DFT results

cubic LiAlCr4S8 (F-43m) was studied in r2SCAN, where its average Bader charge of Li equals 0.88 e, its average Bader charge of Al equals 2.33 e, its average Bader charge of Cr equals 1.42 e and its average Bader charge of S equals -1.11 e.

Within r2SCAN, orthorhombic Sc2SnSb (Cmcm) (remark: metallic, and in good metals electrons carry most of the heat) is found to have a κ_e (Wiedemann–Franz, 300 K) of 19 W/mK, a bulk-to-shear modulus ratio of 1.93, a speed of longitudinal sound waves of 4.66 km/s, a transverse acoustic velocity of 2.58 km/s, an average sound velocity of 2.87 km/s, a Debye temperature of 294 K and a minimum lattice thermal conductivity of 0.64 W/mK.

tetragonal Sr2Ca2BiSbO (I4mm) was studied in r²SCAN+rVV10, where its CBM effective mass equals 0.23 m₀.

Within r2SCAN, hexagonal Zr3Fe4Ge2 (P-62m) is found to have an average Bader charge of Zr of 1.48 e, an average Bader charge of Fe of -0.34 e and an average Bader charge of Ge of -1.54 e.

Within r2SCAN, trigonal Ni2ZnIn2 (P-3m1) is found to have an unscreened Drude plasma frequency ħω_p of 5.78 eV, a lowest of the three principal unscreened plasma energies of 5.32 eV, a lowest bulk plasmon energy of 12.78 eV, a percentage of solar radiation absorbed by an opaque slab of 43 %, a fraction of daylight transmitted by a 10-nm-thick film of 27 % and a hyperbolic spectral bandwidth Δ(ħω) of 0.00 eV.

Within r2SCAN, VMo3P2 (Immm) is found to have a L* value of 80, a colour parameter a* of 0.00, a CIELAB b* of 2 and a chroma in the CIE L*a*b* colour space of 2.

Within r2SCAN, Zr2N2S (P63/mmc) is found to have a CBM effective mass of 0.44 m₀.

Within r2SCAN, rhombohedral Sr2Pd6SnP (R-3m) is found to have a Pd 4d orbital occupancy per atom of 9.4, an occupied Pd 4d band centre relative to E_F of -3.00 eV, a Sn 5s orbital occupancy per atom of 1.4, an occupied Sn 5s band centre relative to E_F of -8.32 eV, a Sn 5p orbital occupancy per atom of 3.1 and an occupied Sn 5p band centre relative to E_F of -2.99 eV.

Within r²SCAN+U, triclinic KMnF6 (P-1) is found to have a formation energy from the elements of -2.4 eV per atom.

Within r2SCAN, tetragonal SiO2 (silica) (I4/mcm) is found to have an electron effective mass for density of states calculations of 0.62 m₀, a conduction band effective density of states N_c at 300 K of 1.2e+19 per cm³, an energy separation to the next conduction band of 2.50 eV, a hole effective mass of 2.7 m₀, an effective hole mass for density of states calculations of 4.9 m₀ and a 300 K effective density of valence-band states N_V of 2.7e+20 per cm³.

Within r2SCAN, MnFe2 (C2/m) is found to have a Mn 3d orbital occupancy per atom of 5.7, an occupied Mn 3d band centre relative to E_F of -2.78 eV, a Fe 3d orbital occupancy per atom of 6.8 and an occupied Fe 3d band centre relative to E_F of -2.65 eV.

ZrAu2Zn8 (Immm) was studied in r2SCAN, where its total DOS at the Fermi energy calculated with SOC equals 0.26 per eV per atom.

Within r2SCAN, cuspidine (Ca4Si2O7F2) is found to have a formation energy from the elements of -3.5 eV per atom.

orthorhombic K2NiAs2 (Cmcm) was studied in r²SCAN+rVV10, where its ⟨V_Bader⟩(K) equals 22.0 Å3, its ⟨V_Bader⟩(Ni) equals 15.8 Å3 and its ⟨V_Bader⟩(As) equals 34.2 Å3.

Within r2SCAN, tetragonal NaBCl4 (I-42m) is found to have a calculated E_g^dir of 6.14 eV.

Within r²SCAN+U+rVV10, monoclinic TlCrTiCl6 (C2/c) is found to have a μ_0M of 0.24 T.

Within r2SCAN, orthorhombic MgAg3Au (Cmcm) is found to have a worst-axis ρ_0λ of 13.4 ×10⁻¹⁶ Ω m².

Within r2SCAN, V4GaC2Sb (P-6m2) is found to have an ε_2 at 0.5 eV excluding the intraband (Drude) term of 53, an ε_2 at 0.75 eV excluding the intraband (Drude) term of 57, an ε_2 at 1 eV excluding the intraband (Drude) term of 60, an ε_2 at 1.25 eV excluding the intraband (Drude) term of 34, an ε_2 at 1.5 eV excluding the intraband (Drude) term of 24 and an ε_2 at 2 eV excluding the intraband (Drude) term of 21.

Within r²SCAN+rVV10, triclinic C22H18O8 (P-1) is found to have a ΔE_hull of 192 meV atom⁻¹, a cohesive energy E_c of 5.24 eV per atom and a crystallographic density D_x of 1.56 g cm⁻³.

Within r2SCAN, EuSbF8 (P21/m) is found to have an electron effective mass along the b axis of 22 m₀.

VRu2P (Cmcm) was studied in r²SCAN + spin-orbit coupling, where its anisotropy constant K equals 0.64 MJ/m³ and its E_MCA equals 0.21 meV per magnetic atom.

Within r2SCAN, monoclinic YCo2Sn2 (P21/m) is found to have a bulk elastic modulus of 86 GPa.

Pt5Cu2Ga (Pbam) was studied in r2SCAN, where its Pt–Ga nearest-neighbor distance equals 2.58 Å and its Pt–Cu nearest-neighbor distance equals 2.66 Å.

CaCu (Pnma) was studied in r2SCAN, where its Ca-site V_zz equals -1.91 ×10²¹ V/m², its EFG asymmetry parameter η at the Ca site equals 0.60, its Ca quadrupolar coupling constant C_Q (absolute value) equals 1.88 MHz, its frequency of the uppermost Ca NQR line equals 0.388 MHz, its Cu-site V_zz equals -3.05 ×10²¹ V/m² and its EFG asymmetry parameter η at the Cu site equals 0.95.

tetragonal Mg2PdAu4 (I4/mmm) was studied in r2SCAN, where its Mg-site V_zz equals 1.80 ×10²¹ V/m², its EFG asymmetry parameter η at the Mg site equals 0.40, its Mg quadrupolar coupling constant C_Q (absolute value) equals 8.65 MHz, its frequency of the uppermost Mg NQR line equals 2.52 MHz, its Pd-site V_zz equals -5.86 ×10²¹ V/m² and its EFG asymmetry parameter η at the Pd site equals 0.00.

cubic BaMgGe (P213) was studied in r2SCAN, where its Mg quadrupolar coupling constant C_Q (absolute value) equals 15.9 MHz, its frequency of the uppermost Mg NQR line equals 4.78 MHz, its Ge-site V_zz equals -3.19 ×10²¹ V/m², its EFG asymmetry parameter η at the Ge site equals 0.00, its Ge quadrupolar coupling constant C_Q (absolute value) equals 15.1 MHz and its frequency of the uppermost Ge NQR line equals 2.52 MHz.

chromium aluminum carbide MAX phase was studied in r2SCAN, where its Cr-site V_zz equals 0.82 ×10²¹ V/m², its EFG asymmetry parameter η at the Cr site equals 0.89, its Cr quadrupolar coupling constant C_Q (absolute value) equals 2.98 MHz, its frequency of the uppermost Cr NQR line equals 1.67 MHz, its Al-site V_zz equals -3.33 ×10²¹ V/m² and its EFG asymmetry parameter η at the Al site equals 0.04.

monoclinic Sc3Au4Al2 (C2/m) was studied in r2SCAN, where its hyperbolic spectral bandwidth Δ(ħω) equals 0.00 eV and its average interband ε₂ between 800 and 2500 nm equals 36.

Li2ZnF4 (C2/m) was studied in r2SCAN, where its CBM effective mass equals 0.67 m₀.

tetragonal Ca2MgBiN (P4/mmm) was studied in r2SCAN, where its N-site V_zz equals 3.64 ×10²¹ V/m², its EFG asymmetry parameter η at the N site equals 0.00, its N quadrupolar coupling constant C_Q (absolute value) equals 1.80 MHz and its frequency of the uppermost N NQR line equals 1.35 MHz.

cubic Na2HgPb (F-43m) was studied in r2SCAN, where its absorption cross section per particle volume (C_abs/V) for a small sphere immersed in water, 400 to 700 nm equals 13 μm²/μm³ and its absorption cross section per particle volume (C_abs/V) for a small sphere immersed in water, 700 to 1350 nm equals 4.9 μm²/μm³.

Within r2SCAN, orthorhombic Y3Ag4Ge4 (Immm) is found to have a Re ε_r at 633 nm wavelength of 8.3 and an absorptive part ε_2 of the complex permittivity for 633 nm light of 18.